Q: What does r2SCAN+rVV10 give for the reaction Si3H8(g) → Si2H5* + SiH3* (dissociative adsorption) at two neighbouring top atoms (bare Si and bare Si) on H/Si(111) surface, H-covered everywhere but the reaction site (1.15 nm² simulation cell)?
A: The Si-Si distance at the transition state (a bond that the reaction forms, shorter of two) is 2.50 Å, the Si-Si distance at the transition state (a bond that the reaction forms, longer of two) is 3.08 Å, the transition-state interatomic distance of the Si–Si bond broken in the reaction is 2.48 Å and the lower bound on ν_imag at the transition state is 344 cm^-1.